According to r²SCAN with HSE06 band edges, the gold interstitial in B-Nb2O5 (remark: a lower state may be missing) has a zero-phonon line energy E_ZPL for capture of a hole by the defect with charge +2 of 2.22 eV, a relaxation energy for hole capture in charge state +2 of 1.22 eV, a ⟨ħω⟩ (h⁺ capture, initial q = +2) of 49 meV, a lower limit of the Huang-Rhys parameter for hole capture at q = +2 of 24.9, a classical activation barrier to radiationless hole capture at a centre of charge +2 of 0.21 eV and an emission FWHM at 300 K for hole capture in charge state +2 of 0.67 eV.
At the r²SCAN with HSE06 band edges level, titanium on the zinc site in ordered Mg0.25Zn0.75Se (P-43m, No. 215) (atomically ordered alloy) (remark: this method missed its lab check on levels) shows a zero-phonon line energy E_ZPL for capture of a hole by the defect with charge 0 of 1.71 eV, a relaxation energy for hole capture in charge state 0 of 0.36 eV, a ⟨ħω⟩ (h⁺ capture, initial q = 0) of 26 meV, a lower limit of the Huang-Rhys parameter for hole capture at q = 0 of 14.2, a classical activation barrier to radiationless hole capture at a centre of charge 0 of 1.25 eV and an emission FWHM at 300 K for hole capture in charge state 0 of 0.34 eV.